DFT results

When a (010) film of FeCoB2 (about 8 Å thick (on the ordered crystal's own axes), with Mn for the outermost Fe) is calculated with RPBE, the average DOS within approximately ±0.2 eV of the Fermi level is 0.680 states/eV per atom, the spin polarization around the Fermi energy is -17.60 % and the maximum local spin moment is 2.830 μ_B.